Relaxed structures from a DFT study of these cases:
- an O vacancy with added H near the interface of Al2O3 on Ga-terminated GaAs(001)
- an O vacancy near the interface of Al2O3 on Ga-terminated GaAs(001)

They can include metastable forms and reference structures, such as a clean host or a free molecule. Learned potentials proposed many of the starting structures, and made any amorphous part.

A periodic cell (Al56As48Ga56H3O95, charge -1), relaxed in r2SCAN:
258
Lattice="11.3358 0 0 0 11.3358 0 -0.0466 0.1965 31.2178" pbc="T T T"
Ga 8.152 2.774 0.247
Ga 8.657 8.728 0.198
Ga 2.577 8.85 0.229
O 1.703 4.075 0.257
Ga 5.772 5.523 0.299
Ga 0.138 11.283 0.311
Ga 5.266 0.494 0.488
Ga 2.857 2.91 0.98
As 9.811 4.318 1.376
As 1.266 7.18 1.48
As 7.049 7.279 1.49
As 4.104 10.077 1.709
As 9.898 10.096 1.753
As 1.333 1.348 1.93
As 6.964 1.487 1.876
As 4.358 4.463 1.945
Ga 8.455 5.758 2.91
Ga 11.213 2.99 2.984
Ga 2.693 5.863 3.036
Ga 5.606 8.623 3.005
Ga 11.294 8.556 3.052
Ga 8.445 0.074 3.202
Ga 2.784 0.026 3.302
Ga 5.696 2.991 3.321
As 1.325 4.367 4.449
As 9.847 7.141 4.444
As 9.846 1.585 4.513
As 4.162 7.242 4.468
As 6.998 9.976 4.533
As 4.204 1.527 4.613
As 7.132 4.451 4.568
As 1.322 9.938 4.591
Ga 11.257 0.115 5.914
Ga 2.734 2.963 5.936
Ga 5.591 5.817 5.896
Ga 11.266 5.765 5.903
Ga 8.442 8.55 5.91
Ga 5.623 0.093 5.984
Ga 8.471 2.97 5.976
Ga 2.782 8.588 5.981
As 4.19 4.379 7.323
As 9.851 10.009 7.319
As 1.339 1.514 7.354
As 7.041 1.537 7.366
As 9.881 4.366 7.38
As 1.348 7.167 7.359
As 7.008 7.183 7.363
As 4.19 10.018 7.383
Ga 2.763 0.097 8.785
Ga 8.459 0.093 8.753
Ga 5.592 2.949 8.762
Ga 11.265 2.923 8.785
Ga 2.784 5.774 8.766
Ga 8.428 5.756 8.778
Ga 5.609 8.607 8.793
Ga 11.275 8.613 8.767
As 1.367 4.344 10.149
As 4.194 1.512 10.178
As 9.855 1.489 10.204
As 7.013 4.341 10.209
As 4.177 7.201 10.205
As 9.84 7.195 10.172
As 1.356 10.012 10.222
As 7.047 10.031 10.171
Ga 11.294 5.776 11.542
Ga 5.633 0.093 11.59
Ga 2.75 2.921 11.566
Ga 8.402 2.871 11.625
Ga 5.607 5.797 11.615
Ga 8.434 8.611 11.607
Ga 11.282 0.101 11.652
Ga 2.772 8.599 11.679
As 4.147 4.349 12.941
As 9.895 4.32 12.913
As 1.378 1.538 13.044
As 1.325 7.131 13.045
As 6.986 7.26 13.04
As 4.256 10.039 13.039
As 9.873 9.977 13.048
As 6.991 1.46 13.096
Ga 8.487 5.765 14.238
Ga 2.884 0.166 14.433
Ga 5.483 2.95 14.396
Ga 11.276 2.988 14.433
Ga 2.781 5.703 14.44
Ga 11.302 8.588 14.501
Ga 8.425 11.309 14.497
Ga 5.542 8.607 14.604
As 6.99 4.445 15.561
As 9.873 1.484 15.782
As 9.831 7.044 15.823
As 1.578 9.972 15.771
As 1.361 4.317 15.943
As 3.99 7.194 15.894
As 4.116 1.648 15.981
As 7.083 9.951 16.094
Ga 8.221 2.885 16.862
Ga 0.214 0.184 16.976
Ga 5.613 5.819 17.033
Ga 5.808 0.403 17.228
Ga 0.174 5.985 17.317
Ga 8.211 8.007 17.366
Ga 2.367 2.718 17.606
Ga 2.624 8.612 17.707
O 6.996 1.781 17.861
O 6.653 7.157 17.94
O 0.895 7.69 17.906
H 5.027 4.734 18.003
O 1.273 1.237 18.18
O 8.725 3.686 18.409
O 11.155 10.396 18.42
O 4.306 8.425 18.619
O 4.769 11.259 18.686
Al 11.095 8.697 18.84
O 11.282 5.063 18.895
O 9.426 7.981 18.873
O 2.832 3.887 18.978
O 2.302 9.988 19.216
Al 7.546 2.427 19.488
Al 5.803 7.634 19.536
Al 10.035 3.874 19.645
Al 1.09 11.3 19.574
Al 4.018 9.77 19.789
O 6.396 3.792 20.044
Al 5.198 0.801 20.12
Al 4.387 4.057 20.06
Al 1.375 4.756 20.137
O 4.891 6.067 20.176
O 6.914 0.766 20.296
O 9.133 2.327 20.296
O 0.345 3.163 20.349
O 1.852 6.621 20.3
O 7.313 6.933 20.394
O 6.065 9.329 20.405
Al 8.884 7.651 20.611
O 11.29 8.601 20.618
O 4.353 2.251 20.691
O 9.067 5.007 20.739
O 10.866 11.31 20.748
Al 7.25 5.21 20.77
O 1.851 0.877 20.996
Al 3.45 6.703 21.03
O 3.846 8.448 21.142
O 8.726 9.338 21.125
O 3.076 4.669 21.242
Al 7.335 10.501 21.194
O 4.266 11.028 21.18
Al 9.736 1.179 21.395
Al 0.539 7.069 21.448
O 0.301 5.277 21.647
Al 10.378 9.841 21.61
Al 0.886 2.197 21.686
Al 3.372 1.221 21.846
O 9.882 7.095 22.093
O 8.564 0.228 22.196
Al 5.021 9.276 22.248
Al 9.972 5.187 22.359
O 6.785 5.222 22.487
O 10.785 1.833 22.663
O 2.254 2.697 22.76
O 6.466 10.325 22.83
O 3.543 6.552 22.899
O 8.992 3.725 22.992
Al 3.03 4.482 22.996
O 6.051 7.867 23.014
O 1.007 7.622 23.077
O 6.695 2.092 23.255
Al 5.412 6.183 23.302
O 10.783 9.777 23.312
Al 7.259 3.782 23.45
O 4.036 0.824 23.457
O 4.684 4.376 23.563
O 3.73 9.373 23.6
Al 7.7 0.332 23.754
Al 2.623 7.898 23.819
Al 10.602 7.449 23.903
Al 9.838 2.548 24.108
O 10.546 5.662 24.06
Al 7.149 8.843 24.075
O 1.596 0.658 24.27
Al 5.374 1.596 24.27
O 2.155 4.393 24.528
O 8.269 10.151 24.527
Al 0.418 10.695 24.456
Al 3.116 10.87 24.461
Al 1.675 2.536 24.587
O 8.784 7.781 24.709
O 8.787 1.327 24.842
O 0.024 2.975 24.911
O 1.777 9.658 25.011
O 6.83 4.246 25.107
O 5.282 6.294 25.06
O 6.452 0.485 25.22
H 9.288 3.606 25.248
Al 4.993 4.465 25.369
O 4.717 2.651 25.496
Al 10.643 4.582 25.465
O 2.306 7.148 25.489
Al 9.52 9.382 25.477
O 11.015 8.135 25.586
O 6.106 8.965 25.602
O 10.654 10.767 25.825
O 4.023 11.385 25.949
Al 2.191 5.405 25.987
Al 1.33 8.449 26.233
Al 5.813 7.355 26.327
Al 7.816 1.188 26.413
O 2.11 2.296 26.381
Al 5.675 10.525 26.375
O 9.349 5.306 26.513
Al 3.764 1.73 26.606
O 3.743 4.866 26.642
Al 8.942 7.154 26.596
Al 7.593 4.604 26.666
O 0.568 5.148 26.7
O 7.294 6.575 26.848
O 7.893 2.815 27.085
O 8.897 8.977 27.102
Al 10.549 11.122 27.536
O 6.677 0.176 27.632
O 4.571 7.243 27.573
Al 0.88 2.338 27.718
O 9.075 0.702 27.807
O 6.069 4.556 27.791
O 2.078 9.033 27.759
O 4.854 9.835 27.862
O 0.712 0.593 28
O 10.672 3.171 27.967
Al 10.4 5.253 28.125
O 9.954 7.011 28.099
O 4.396 1.705 28.228
Al 4.51 5.542 28.238
Al 9.021 2.698 28.449
Al 3.739 8.557 28.392
O 11.011 9.768 28.549
Al 9.662 8.631 28.81
Al 4.873 11.333 28.759
O 8.674 4.52 28.876
Al 1.429 10.398 28.902
O 1.861 2.85 29.105
O 3.096 5.344 29.183
Al 7.711 11.484 29.216
Al 6.97 4.885 29.287
O 3.044 11.31 29.265
Al 3.149 1.739 29.509
O 0.134 5.39 29.588
O 5.719 6.084 29.717
O 8.428 9.867 29.739
Al 1.725 4.573 29.798
O 8.3 1.857 29.894
O 3.515 8.481 30.076
O 6.024 11.466 30.101
H 10.78 0.996 30.407
O 9.814 7.787 30.536
O 1.197 10.188 30.704
O 6.852 4.22 30.92
O 3.927 1.98 31.055
Ga 10.87 6.296 31.139

A periodic cell (Al56As48Ga56H3O95, net moment 1 μB), relaxed in r2SCAN:
258
Lattice="11.3358 0 0 0 11.3358 0 -0.0466 0.1965 31.2178" pbc="T T T"
Ga 8.095 2.866 0.06
O 1.981 4.241 0.162
Ga 5.7 5.341 0.16
Ga 8.609 8.65 0.202
Ga 2.563 8.798 0.249
Ga 0.096 11.244 0.309
Ga 5.283 0.464 0.476
Ga 2.9 2.929 0.958
As 9.749 4.266 1.412
As 6.939 7.206 1.383
As 1.242 7.122 1.466
As 9.868 10.049 1.74
As 4.09 10.067 1.694
As 6.978 1.56 1.781
As 1.319 1.382 1.865
As 4.403 4.43 1.985
Ga 8.38 5.748 2.866
Ga 11.2 2.977 2.989
Ga 2.7 5.856 3.01
Ga 11.288 8.529 3.029
Ga 5.593 8.598 2.954
Ga 8.435 0.104 3.125
Ga 2.764 0.046 3.252
Ga 5.724 2.95 3.335
As 1.332 4.359 4.431
As 9.814 7.125 4.403
As 9.842 1.566 4.498
As 4.165 7.235 4.45
As 6.995 9.984 4.466
As 4.198 1.509 4.598
As 7.133 4.439 4.574
As 1.319 9.939 4.551
Ga 11.26 0.104 5.892
Ga 2.74 2.96 5.919
Ga 5.59 5.815 5.884
Ga 11.256 5.763 5.867
Ga 2.786 8.596 5.949
Ga 8.44 8.564 5.863
Ga 5.626 0.072 5.953
Ga 8.486 2.966 5.968
As 1.346 1.507 7.334
As 7.047 1.526 7.34
As 4.196 4.376 7.309
As 1.348 7.169 7.323
As 7.018 7.192 7.334
As 9.855 10.002 7.296
As 9.897 4.363 7.368
As 4.198 10.01 7.367
Ga 8.471 0.094 8.734
Ga 5.609 2.95 8.744
Ga 2.789 5.781 8.744
Ga 11.286 8.614 8.746
Ga 2.777 0.101 8.77
Ga 11.285 2.922 8.774
Ga 8.441 5.767 8.759
Ga 5.624 8.607 8.78
As 1.388 4.346 10.136
As 4.214 1.519 10.162
As 9.873 1.488 10.188
As 7.033 4.344 10.191
As 4.192 7.201 10.187
As 9.86 7.197 10.156
As 1.373 10.013 10.204
As 7.067 10.031 10.156
Ga -0.018 5.781 11.534
Ga 5.661 0.108 11.577
Ga 11.307 0.106 11.646
Ga 2.778 2.933 11.565
Ga 8.429 2.878 11.62
Ga 5.626 5.8 11.609
Ga 8.46 8.617 11.599
Ga 2.797 8.607 11.67
As 9.93 4.322 12.905
As 4.175 4.357 12.948
As 1.407 1.546 13.036
As 1.354 7.136 13.032
As 7.015 7.261 13.024
As 9.9 9.986 13.039
As 4.288 10.053 13.018
As 7.019 1.472 13.087
Ga 8.523 5.768 14.239
Ga 2.925 0.181 14.439
Ga -0.019 3.002 14.443
Ga 5.516 2.957 14.416
Ga 2.808 5.724 14.458
Ga 0.001 8.598 14.498
Ga 8.457 11.322 14.5
Ga 5.585 8.633 14.587
As 7.027 4.455 15.566
As 9.911 1.498 15.777
As 9.872 7.049 15.808
As 1.632 9.968 15.757
As 4.046 7.227 15.875
As 4.152 1.658 15.999
As 1.4 4.326 15.963
As 7.112 9.966 16.087
Ga 8.258 2.895 16.889
Ga 0.274 0.205 16.961
Ga 5.651 5.84 17.047
Ga 5.845 0.41 17.264
Ga 0.205 5.994 17.338
Ga 8.237 8.013 17.344
Ga 2.414 2.744 17.654
Ga 2.682 8.635 17.763
O 7.039 1.786 17.879
O 0.961 7.693 17.889
H 5.026 4.767 17.986
O 6.689 7.168 17.951
O 1.331 1.245 18.173
O 8.758 3.692 18.433
O 11.23 10.399 18.376
O 4.362 8.431 18.649
O 4.827 11.266 18.725
O 9.48 7.982 18.82
Al 11.146 8.705 18.797
O 11.284 5.118 18.931
O 2.866 3.9 19.045
O 2.38 10.002 19.225
Al 7.569 2.436 19.514
Al 5.822 7.626 19.569
Al 1.148 11.305 19.563
Al 10.051 3.895 19.683
Al 4.085 9.759 19.854
O 6.408 3.786 20.061
Al 4.419 4.053 20.147
Al 5.245 0.803 20.168
Al 1.403 4.773 20.165
O 4.943 6.044 20.204
O 6.963 0.755 20.324
O 9.144 2.337 20.335
O 0.375 3.179 20.317
O 1.927 6.592 20.324
O 7.348 6.947 20.4
Al 8.908 7.694 20.542
O 0.086 8.648 20.547
O 6.101 9.324 20.464
O 4.382 2.247 20.734
O 10.908 11.325 20.68
O 9.038 4.958 20.808
Al 7.213 5.235 20.805
O 1.889 0.899 20.993
O 8.809 9.394 21
Al 3.509 6.652 21.127
O 3.913 8.408 21.18
Al 7.391 10.476 21.214
O 4.314 11.032 21.225
Al 9.751 1.123 21.351
O 3.153 4.674 21.354
Al 0.581 7.086 21.417
Al 10.47 9.836 21.526
Al 0.931 2.232 21.658
O 0.33 5.274 21.667
Al 3.398 1.208 21.865
O 9.979 7.147 21.911
O 8.601 0.199 22.238
Al 5.066 9.194 22.34
Al 9.989 5.282 22.353
O 6.732 5.195 22.512
O 10.813 1.834 22.583
O 2.187 2.748 22.827
O 6.603 10.243 22.919
O 3.561 6.556 23.014
O 1.041 7.683 23.027
O 6.642 2.057 23.146
Al 3.039 4.509 23.137
O 9.04 3.833 23.184
O 6.027 7.831 23.151
O 10.865 9.821 23.22
Al 7.247 3.729 23.386
O 3.986 0.873 23.496
Al 5.422 6.144 23.523
O 3.742 9.408 23.619
Al 7.627 0.361 23.749
O 4.666 4.395 23.778
Al 10.587 7.711 23.778
Al 9.862 2.467 23.928
Al 2.611 7.937 23.864
O 10.484 5.898 24.002
O 8.866 8.286 24.179
Al 7.152 8.87 24.19
O 1.489 0.703 24.321
Al 5.332 1.712 24.276
Al 0.387 10.673 24.484
Al 3.076 10.902 24.468
Al 1.509 2.602 24.631
O 2.004 4.437 24.598
O 8.784 1.401 24.71
O 11.114 3.149 24.919
O 6.924 4.018 25.047
O 1.773 9.646 24.983
O 8.148 10.428 25.124
O 6.312 0.518 25.163
O 5.466 6.207 25.296
Al 10.722 4.867 25.37
O 2.265 7.143 25.524
O 10.997 8.182 25.53
O 4.667 2.647 25.58
Al 9.468 9.302 25.592
Al 5.165 4.42 25.686
H 7.631 7.035 25.71
O 6.069 8.918 25.697
O 10.66 10.709 25.888
O 3.918 11.362 25.982
Al 2.138 5.422 26.099
Al 1.285 8.456 26.232
Al 7.897 0.718 26.284
O 9.225 5.097 26.344
O 1.999 2.287 26.394
Al 5.581 10.497 26.358
Al 3.682 1.701 26.611
Al 7.726 4.042 26.594
Al 6.005 7.3 26.575
O 3.668 4.805 26.719
O 0.469 5.174 26.732
O 7.992 2.372 26.947
Al 8.623 6.938 26.995
O 8.902 8.755 27.185
O 6.16 4.432 27.371
O 4.504 7.253 27.586
Al 10.602 10.987 27.614
O 6.679 11.35 27.605
O 2.047 9.054 27.742
Al 0.871 2.235 27.789
O 9.1 0.46 27.901
O 4.771 9.83 27.864
O 10.654 3.013 27.978
O 7.152 6.715 27.997
O 0.736 0.497 28.089
Al 10.319 5.004 28.121
O 4.342 1.654 28.231
Al 4.035 5.673 28.244
O 9.933 6.769 28.17
Al 8.999 2.442 28.389
Al 3.675 8.566 28.373
O 8.547 4.275 28.555
O 11.031 9.617 28.601
O 2.408 5.721 28.765
Al 4.846 11.297 28.771
Al 6.863 5.117 28.885
Al 9.692 8.466 28.863
Al 1.45 10.326 28.97
O 1.877 2.847 29.125
Al 7.693 11.336 29.192
O 3.04 11.274 29.366
Al 3.145 1.704 29.549
O 5.172 5.518 29.589
Al 1.575 4.589 29.73
O 11.206 5.082 29.71
O 8.411 9.745 29.76
O 8.257 1.768 29.878
O 3.464 8.448 30.063
O 6.016 11.4 30.093
H 10.747 0.952 30.398
O 9.802 7.697 30.581
O 7.087 4.526 30.662
O 1.171 10.14 30.757
O 3.968 1.986 31.061
Ga 10.78 6.184 31.182

A periodic cell (Al56As48Ga56H3O95, charge +1), relaxed in r2SCAN:
258
Lattice="11.3358 0 0 0 11.3358 0 -0.0466 0.1965 31.2178" pbc="T T T"
Ga 8.64 8.685 0.173
Ga 8.137 2.749 0.302
Ga 2.567 8.803 0.268
Ga 0.102 11.253 0.32
Ga 5.658 5.449 0.39
Ga 5.263 0.474 0.511
Ga 2.926 3.013 0.921
As 9.786 4.299 1.417
As 6.996 7.256 1.448
As 1.247 7.144 1.506
As 4.073 10.078 1.714
As 9.871 10.059 1.745
As 1.326 1.453 1.811
As 6.947 1.458 1.909
As 4.362 4.43 2.12
Ga 8.412 5.761 2.921
Ga 11.197 2.979 3.023
Ga 5.583 8.619 3.003
Ga 2.663 5.862 3.11
Ga 11.275 8.54 3.066
Ga 8.436 0.041 3.216
Ga 2.74 0.092 3.242
Ga 5.714 2.934 3.42
As 9.819 7.135 4.448
As 9.834 1.564 4.518
As 1.296 4.355 4.489
As 4.151 7.254 4.487
As 6.978 9.957 4.538
As 4.169 1.5 4.64
As 7.137 4.447 4.6
As 1.307 9.974 4.551
Ga 11.247 0.107 5.924
Ga 5.577 5.815 5.912
Ga 11.235 5.763 5.924
Ga 8.424 8.542 5.922
Ga 5.601 0.068 5.998
Ga 2.719 2.954 5.965
Ga 8.478 2.964 5.997
Ga 2.762 8.623 5.968
As 4.177 4.377 7.33
As 1.332 7.184 7.343
As 9.837 10.004 7.319
As 1.322 1.504 7.369
As 7.026 1.53 7.361
As 9.873 4.361 7.405
As 6.995 7.177 7.375
As 4.173 10.011 7.402
Ga 8.446 0.091 8.748
Ga 2.752 0.096 8.798
Ga 5.583 2.945 8.763
Ga 11.259 2.918 8.8
Ga 2.767 5.784 8.755
Ga 8.413 5.754 8.792
Ga 5.596 8.599 8.802
Ga 11.262 8.613 8.767
As 1.363 4.349 10.149
As 4.184 1.516 10.184
As 9.842 1.483 10.205
As 6.998 4.337 10.215
As 4.163 7.194 10.206
As 9.832 7.195 10.176
As 1.345 10.008 10.226
As 7.038 10.029 10.168
Ga 11.287 5.774 11.537
Ga 5.629 0.095 11.58
Ga 11.274 0.099 11.648
Ga 2.741 2.927 11.568
Ga 8.395 2.871 11.618
Ga 5.59 5.791 11.614
Ga 8.427 8.615 11.603
Ga 2.763 8.594 11.671
As 9.891 4.317 12.908
As 1.366 1.54 13.044
As 4.131 4.354 12.958
As 1.317 7.131 13.043
As 6.979 7.255 13.032
As 4.25 10.039 13.025
As 9.868 9.98 13.048
As 6.983 1.464 13.089
Ga 8.487 5.764 14.222
Ga 2.874 0.158 14.411
Ga 5.479 2.946 14.386
Ga 11.263 2.987 14.432
Ga 2.746 5.7 14.444
Ga 11.3 8.589 14.489
Ga 8.433 11.333 14.477
Ga 5.55 8.621 14.571
As 6.991 4.439 15.55
As 9.864 1.497 15.799
As 9.838 7.032 15.81
As 1.584 9.963 15.762
As 4.022 7.174 15.877
As 4.109 1.638 15.968
As 1.343 4.31 15.964
As 7.092 9.959 16.057
Ga 8.205 2.898 16.876
Ga 0.226 0.191 16.952
Ga 5.644 5.808 17.026
Ga 5.803 0.384 17.176
Ga 0.139 5.958 17.339
Ga 8.228 8.043 17.307
Ga 2.386 2.705 17.578
Ga 2.654 8.493 17.611
O 6.957 1.774 17.87
O 6.669 7.192 17.914
O 0.913 7.654 17.901
H 5.066 4.765 18.053
O 1.287 1.241 18.175
O 8.664 3.713 18.45
O 11.164 10.409 18.389
O 4.255 8.313 18.746
O 4.796 11.165 18.663
O 9.45 8.042 18.822
Al 11.14 8.717 18.806
O 2.85 3.843 18.995
O 11.227 5.066 18.956
O 2.282 9.992 19.217
Al 7.556 2.4 19.467
Al 5.868 7.563 19.52
Al 1.098 11.31 19.546
Al 10.032 3.79 19.647
Al 3.961 9.771 19.712
Al 5.242 0.734 20.067
O 6.392 3.733 20.101
Al 4.413 3.949 20.076
Al 1.386 4.693 20.119
O 9.183 2.174 20.162
O 4.974 6.073 20.213
O 6.945 0.69 20.286
O 0.362 3.128 20.327
O 1.831 6.535 20.276
O 7.414 6.832 20.344
Al 8.925 7.675 20.523
O 6.055 9.229 20.479
O 0.029 8.596 20.587
O 4.382 2.162 20.663
O 10.931 11.265 20.717
Al 7.303 5.131 20.814
O 9.063 4.677 20.932
Al 3.455 6.543 20.938
O 1.883 0.885 21.026
O 8.793 9.331 21.147
Al 7.42 10.493 21.199
O 4.309 10.958 21.156
Al 9.788 1.095 21.31
O 3.13 4.62 21.252
O 3.652 8.418 21.304
Al 0.463 7.006 21.39
Al 10.493 9.798 21.619
Al 0.931 2.221 21.689
Al 3.425 1.152 21.818
O 0.422 5.189 21.776
O 9.938 6.941 21.817
Al 5.097 9.379 22.135
O 8.598 0.253 22.203
Al 10.058 5.191 22.389
O 6.833 5.213 22.541
O 10.769 1.866 22.582
O 2.159 2.79 22.847
O 3.584 6.494 22.837
O 6.511 10.348 22.826
O 1.227 7.666 22.943
O 5.984 7.896 22.977
Al 2.917 8.168 22.951
Al 2.95 4.506 23.064
O 6.759 2.117 23.285
Al 5.404 6.169 23.267
O 10.941 9.987 23.265
O 4.049 0.866 23.442
Al 7.289 3.8 23.543
O 9.096 3.872 23.461
O 4.644 4.361 23.549
O 3.792 9.566 23.538
Al 7.749 0.252 23.761
Al 9.864 2.367 24.004
O 10.738 5.773 24.132
Al 7.018 8.865 24.077
H 8.929 7.002 24.155
Al 5.418 1.581 24.266
O 1.581 0.769 24.355
Al 0.555 7.046 24.45
O 8.334 10.002 24.452
Al 0.46 10.755 24.532
Al 3.115 10.961 24.508
Al 1.577 2.631 24.667
O 2.035 4.46 24.667
O 8.496 7.57 24.808
O 8.814 1.283 24.858
O 11.148 2.969 25.02
O 5.331 6.291 25.02
O 1.837 9.785 25.148
O 6.49 0.406 25.191
O 6.82 4.218 25.172
Al 5.016 4.433 25.303
Al 9.605 9.281 25.429
O 4.738 2.616 25.484
Al 10.709 4.632 25.479
O 11.085 8.198 25.542
O 6.069 8.95 25.631
O 1.918 6.993 25.669
O 10.621 10.744 25.85
O 4.043 11.428 25.976
Al 5.795 7.311 26.334
Al 1.392 8.574 26.342
Al 7.806 1.084 26.43
O 2.059 2.353 26.447
O 9.25 5.106 26.358
Al 2.177 5.336 26.436
Al 5.634 10.51 26.412
Al 3.747 1.78 26.622
O 3.848 4.791 26.554
Al 8.815 7.018 26.652
Al 7.515 4.491 26.787
O 0.436 5.013 26.837
O 7.899 2.714 27.036
O 7.201 6.473 26.997
O 8.907 8.834 27.028
O 4.552 7.214 27.574
Al 10.532 11.064 27.567
O 6.659 11.476 27.626
O 9.05 0.628 27.834
Al 0.828 2.291 27.796
O 5.98 4.417 27.833
O 2.127 9.051 27.859
O 4.827 9.821 27.9
O 0.69 0.543 28.041
O 10.599 3.081 28.072
O 9.884 6.852 28.062
Al 10.312 5.094 28.17
Al 4.412 5.484 28.162
O 4.349 1.695 28.253
O 2.597 5.507 28.413
Al 8.942 2.593 28.468
Al 3.762 8.517 28.465
O 11.014 9.66 28.499
O 8.512 4.454 28.766
Al 9.656 8.525 28.781
Al 4.814 11.321 28.798
Al 1.421 10.377 28.963
O 1.839 2.859 29.137
Al 7.667 11.417 29.24
Al 6.803 4.773 29.335
O 3.017 11.309 29.339
Al 3.126 1.738 29.562
Al 1.67 4.651 29.615
O 0 5.266 29.661
O 8.408 9.792 29.688
O 5.335 5.773 29.769
O 8.223 1.813 29.916
O 3.534 8.386 30.14
O 5.997 11.419 30.108
H 10.734 0.894 30.363
O 9.79 7.729 30.498
O 1.165 10.131 30.73
O 6.878 4.256 30.997
O 3.975 2.005 31.059
O 2.225 4.595 31.203
Ga 10.825 6.267 31.194
